Computed values

Within r²SCAN, CaAgAs [P63/mmc, #194] is found to have an avg. Bader charge (Ca) of 1.46 e, an avg. Bader charge (Ag) of -0.28 e and an avg. Bader charge (As) of -1.18 e.

Within r²SCAN, Mg2Ni3Sb [R-3m] is found to have an avg. Bader charge (Mg) of 1.59 e, an avg. Bader charge (Ni) of -0.83 e and an avg. Bader charge (Sb) of -0.68 e.